First-principles data

intermetallic ZrRuFeSn (110) surface (space group F-43m, #216), film thickness 11.1 Å by BEEF-vdW → net moment 0.17 μB/atom
In5Ga3Se5S3 (space group P3m1, #156), neutral indium vacancy (VIn) (site 4 of 5), 48 atoms/cell by r2SCAN+D3(BJ) → mean outward shift of the defect site's first shell of neighbours -0.216 Å, largest shift of a host atom 0.595 Å